Simulation summary

Ti$_4$Fe (I4/m, #87) | AM05 | volume per atom: 14.9 Å³/atom